Relaxed structures from a DFT study of these cases:
- an inhibitor layer of butylphosphonic acid (bound by BuPO3H2 + OH* → PC4H10O3* + H2O) on a disordered RuO2 layer on Ru(0001), with 3.8 OH per nm² (a model of ruthenium's native oxide)
- a full inhibitor layer of butylphosphonic acid (bound by BuPO3H2 + OH* → PC4H10O3* + H2O) on a disordered RuO2 layer on Ru(0001), with 3.8 OH per nm² (a model of ruthenium's native oxide)

They can include metastable forms and reference structures, such as a clean host or a free molecule. Learned potentials proposed many of the starting structures, and made any amorphous part.

A slab (H6O35Ru91, net moment 2.1 μB), relaxed in r2SCAN+rVV10 with the first 25 atoms held:
132
Lattice="13.485 0 0 -6.7425 11.6784 0 0 0 30" pbc="T T F"
Ru 1.348 0.779 6
Ru 4.045 0.779 6
Ru 6.742 0.779 6
Ru 9.439 0.779 6
Ru 12.136 0.779 6
Ru 0 3.114 6
Ru 2.697 3.114 6
Ru 5.394 3.114 6
Ru 8.091 3.114 6
Ru 10.788 3.114 6
Ru -1.349 5.45 6
Ru 1.348 5.45 6
Ru 4.045 5.45 6
Ru 6.742 5.45 6
Ru 9.439 5.45 6
Ru -2.697 7.786 6
Ru 0 7.786 6
Ru 2.697 7.786 6
Ru 5.394 7.786 6
Ru 8.091 7.786 6
Ru -4.046 10.121 6
Ru -1.349 10.121 6
Ru 1.348 10.121 6
Ru 4.045 10.121 6
Ru 6.742 10.121 6
Ru 5.386 1.56 8.029
Ru 1.338 3.899 8.026
Ru 4.035 3.901 8.04
Ru 9.432 3.88 8.013
Ru -2.68 6.225 8.022
Ru -0.018 6.244 8.034
Ru -4.042 8.545 8.039
Ru -1.344 8.57 8.05
Ru 1.354 8.567 8.035
Ru 6.744 8.559 8.017
Ru -5.375 10.916 8.039
Ru -2.7 10.888 8.041
Ru 0.005 1.538 8.067
Ru 8.098 1.547 8.065
Ru 10.782 1.544 8.072
Ru 2.667 1.565 8.074
Ru -1.359 3.895 8.058
Ru 6.745 3.882 8.062
Ru 2.731 6.236 8.053
Ru 5.411 6.208 8.075
Ru 8.074 6.237 8.054
Ru 4.073 8.59 8.066
Ru -0.002 10.892 8.06
Ru 2.714 10.888 8.103
Ru 5.393 10.914 8.068
Ru 9.439 5.42 10.035
Ru 1.345 5.527 10.029
Ru 6.684 0.754 10.112
Ru 4.033 0.871 10.104
Ru 5.388 3.087 10.106
Ru 8.092 3.057 10.113
Ru 10.741 3.094 10.057
Ru -0.031 3.189 10.075
Ru 2.602 3.168 10.138
Ru 6.775 5.361 10.147
Ru -2.686 7.74 10.086
Ru 5.43 7.696 10.144
Ru -0.013 7.796 10.114
Ru 2.777 7.793 10.1
Ru 8.168 7.781 10.125
Ru 1.25 10.029 10.148
Ru -3.998 10.066 10.102
Ru 6.822 10.255 10.064
Ru 1.309 0.829 10.219
Ru 12.166 0.811 10.183
Ru 9.433 0.852 10.201
Ru -1.302 5.44 10.169
Ru 4.102 5.455 10.16
Ru -1.301 10.125 10.163
Ru 4.256 10.051 10.283
O 2.611 10.769 11.384
O -0.59 4.276 11.769
O -2.705 9.895 11.817
O 6.578 0.581 12.036
O 3.991 1.31 11.981
O 8.88 2.191 11.951
O 9.505 5.12 11.953
O 1.194 6.092 11.997
O 5.698 7.392 12.044
O 2.24 3.473 12.104
O 8.461 7.664 12.121
O 2.991 7.962 12.072
O 11.892 1.114 12.204
Ru 6.823 8.928 12.243
O 5.081 9.961 12.233
O 1.297 1.018 12.252
Ru 4.112 3.278 12.339
O 6.885 4.805 12.284
Ru -3.916 11.506 12.34
O 4.16 5.294 12.399
Ru 6.523 11.364 12.379
Ru 6.854 2.478 12.457
Ru -2.989 8.049 12.625
Ru -2.151 5.514 12.709
Ru -0.27 7.497 12.672
Ru 1.694 9.376 12.666
Ru -0.8 10.448 12.787
O -5.4 10.264 12.906
Ru 0.861 4.555 13.152
O 10.997 3.688 13.312
Ru 8.251 5.876 13.252
Ru 2.669 6.453 13.252
Ru 5.792 5.991 13.484
O 5.333 2.748 13.552
O -1.424 8.71 13.584
Ru 12.063 2.101 13.816
Ru 9.312 2.798 13.774
O -0.539 5.839 13.783
O -3.389 6.553 13.813
O 1.303 7.835 13.818
O 0.769 10.561 13.796
O -2.451 11.257 13.857
O 0.116 3.025 14.034
H 4.532 0.473 14.147
H 7.741 0.782 14.125
O 7.646 1.752 14.23
O 8.432 4.301 14.341
O 7.136 7.061 14.314
O 12.902 0.302 14.383
O 4.282 6.991 14.423
O 2.276 4.914 14.597
H 5.493 11.433 14.821
O 10.54 1.925 14.885
H 6.385 4.175 15.017
O 5.667 4.829 14.985
H 4.226 6.597 15.306
H 1.85 5.229 15.405

A slab (C20H51O45P5Ru91, net moment 2.1 μB), relaxed in r2SCAN+rVV10 with the first 25 atoms held:
212
Lattice="13.485 0 0 -6.7425 11.6784 0 0 0 30" pbc="T T F"
Ru 1.348 0.779 6
Ru 4.045 0.779 6
Ru 6.742 0.779 6
Ru 9.439 0.779 6
Ru 12.136 0.779 6
Ru 0 3.114 6
Ru 2.697 3.114 6
Ru 5.394 3.114 6
Ru 8.091 3.114 6
Ru 10.788 3.114 6
Ru -1.349 5.45 6
Ru 1.348 5.45 6
Ru 4.045 5.45 6
Ru 6.742 5.45 6
Ru 9.439 5.45 6
Ru -2.697 7.786 6
Ru 0 7.786 6
Ru 2.697 7.786 6
Ru 5.394 7.786 6
Ru 8.091 7.786 6
Ru -4.046 10.121 6
Ru -1.349 10.121 6
Ru 1.348 10.121 6
Ru 4.045 10.121 6
Ru 6.742 10.121 6
Ru 5.39 1.553 8.029
Ru -1.348 3.913 8.041
Ru 1.345 3.894 8.033
Ru 6.74 3.889 8.034
Ru 9.428 3.886 8.006
Ru -2.674 6.233 8.033
Ru -0.024 6.243 8.044
Ru -4.037 8.541 8.02
Ru 1.351 8.58 8.048
Ru 6.743 8.554 8.003
Ru -5.374 10.917 8.029
Ru 5.375 10.918 8.037
Ru 0.013 1.547 8.053
Ru 8.092 1.55 8.071
Ru 2.687 1.565 8.081
Ru 10.791 1.551 8.054
Ru 4.036 3.899 8.055
Ru 2.724 6.234 8.054
Ru 5.403 6.213 8.069
Ru 8.076 6.242 8.054
Ru -1.345 8.584 8.076
Ru 4.068 8.587 8.068
Ru -2.696 10.893 8.053
Ru -0.014 10.872 8.086
Ru 2.694 10.878 8.095
Ru 9.431 5.45 10.038
Ru 1.342 5.514 10.043
Ru 6.785 10.235 10.009
Ru 6.72 0.743 10.125
Ru 4.068 0.859 10.139
Ru 5.385 3.101 10.072
Ru 8.058 3.052 10.146
Ru 10.71 3.087 10.054
Ru -0.046 3.181 10.057
Ru 6.768 5.376 10.129
Ru 5.424 7.698 10.145
Ru -2.692 7.785 10.117
Ru 0.011 7.784 10.126
Ru 2.762 7.771 10.108
Ru 8.181 7.809 10.121
Ru -4.056 10.114 10.077
Ru 1.322 0.81 10.187
Ru 12.184 0.847 10.151
Ru 9.457 0.858 10.165
Ru 2.618 3.146 10.174
Ru 4.099 5.446 10.157
Ru -1.312 5.46 10.233
Ru 1.243 10.014 10.214
Ru 4.226 10.063 10.243
Ru -1.363 10.108 10.267
O 2.64 10.77 11.379
O 9.384 2.512 11.586
O -0.724 4.15 11.752
O 9.459 5.175 11.951
O 1.266 5.9 12.043
O 6.887 0.631 12.097
O 4.073 1.23 12.055
O 12.062 1.266 12.087
O 2.199 3.367 12.12
O 5.646 7.418 12.069
O 3.023 7.837 12.063
O 8.503 7.784 12.115
O 5.06 9.979 12.127
O -2.364 10.204 12.086
O 1.249 1.011 12.199
O 6.868 4.947 12.236
Ru 6.806 8.956 12.173
Ru 6.469 11.418 12.306
Ru -3.958 11.5 12.279
Ru 4.102 3.211 12.383
O 4.172 5.241 12.448
Ru 7.013 2.522 12.501
Ru -0.156 7.393 12.636
Ru -2.878 8.212 12.635
Ru -2.215 5.39 12.771
Ru 1.896 9.342 12.769
O -5.493 10.287 12.821
Ru -0.501 10.525 12.862
Ru 0.74 4.312 13.118
Ru 8.239 5.994 13.218
Ru 2.715 6.394 13.292
Ru 5.781 6.065 13.439
O 5.512 2.829 13.467
O -1.218 8.694 13.53
O 10.895 3.657 13.603
O 10.073 1.228 13.721
Ru 8.936 2.738 13.655
O -0.546 5.743 13.732
O -3.357 6.664 13.738
O 1.351 7.745 13.838
Ru 11.835 1.975 13.941
O 0.994 10.45 13.934
O -0.041 2.888 13.975
O 8.472 4.454 14.247
O 3.481 9.543 14.224
O 12.672 0.157 14.288
O -3.74 11.468 14.272
O 5.519 0.006 14.384
O 7.163 7.101 14.388
O 4.265 7.086 14.521
O 2.14 4.781 14.598
H 5.304 11.174 14.622
O 5.823 4.753 14.97
P 4.201 0.265 15.132
H 6.361 8.321 15.089
P 4.176 8.543 15.118
H 2.912 11.435 15.239
O 5.665 9.003 15.322
O 4.095 1.726 15.545
H -3.415 9.179 15.644
O 8.8 2.35 15.672
H -0.487 4.273 15.777
H -1.669 9.186 15.792
O 11.361 2.15 15.913
H 2.843 2.441 15.967
O 9.879 0.042 16.143
P 1.849 4.46 16.135
P 9.977 1.616 16.331
H 5.149 2.672 16.328
O 2.002 2.927 16.296
C -2.591 9.433 16.324
H -0.006 5.861 16.351
H 7.985 5.942 16.388
P 6.012 4.717 16.48
C 0.134 4.788 16.508
H -3.508 6.806 16.594
H -1.76 6.865 16.605
H 2.481 9.158 16.598
C -2.626 10.927 16.614
C 3.343 8.492 16.704
H 2.96 7.477 16.844
O 5.696 3.259 16.941
H 8.291 4.285 16.864
O 2.722 5.31 17
C 7.648 5.146 17.056
H 4.085 5.541 17.109
H -3.547 11.211 17.135
O 5.109 5.739 17.212
C -2.646 7.086 17.203
H -1.788 11.229 17.253
C -2.688 8.561 17.569
H 4.639 9.903 17.707
H -1.4 4.363 17.915
C -0.305 4.375 17.918
C 4.203 8.917 17.896
H 5.033 8.216 18.013
C 9.832 1.763 18.102
H 0.006 3.343 18.11
H -2.626 6.445 18.087
H -3.611 8.792 18.114
H 8.385 0.168 18.224
H 7.679 1.769 18.245
H -1.861 8.803 18.246
H 9.933 2.821 18.363
H 10.697 1.242 18.526
C 7.705 5.612 18.515
C 8.518 1.177 18.625
H 7.132 6.537 18.625
H 8.747 5.864 18.738
H -0.099 6.324 18.791
C 0.175 5.29 19.036
H 2.554 9.671 19.046
H 1.266 5.269 19.092
C 3.376 8.957 19.175
H 2.912 7.978 19.332
H 7.73 3.642 19.361
H 6.15 4.388 19.367
C 7.213 4.59 19.531
C 8.477 1.119 20.148
H 6.336 1.37 20.34
H -1.523 4.94 20.341
H 4.674 10.321 20.255
H 0.112 11.365 20.262
C -0.43 4.901 20.378
C 4.209 9.34 20.39
H 9.256 0.434 20.501
H 8.725 2.102 20.563
H 5.012 8.618 20.555
C 7.115 0.672 20.657
H -0.148 3.881 20.652
C 7.436 5.049 20.965
H 8.498 5.22 21.163
H -0.1 5.564 21.179
H 6.911 5.986 21.162
H 3.602 9.379 21.296
H 7.092 0.612 21.746
H 7.077 4.309 21.682
